Calculated properties

| compound | space group | system | method | lowest zone-center optical phonon frequency (negative if imaginary) [cm^-1] |
|---|---|---|---|---|
| SBr | Aea2 | 6 GPa | PBEsol+D3 | 57.59 |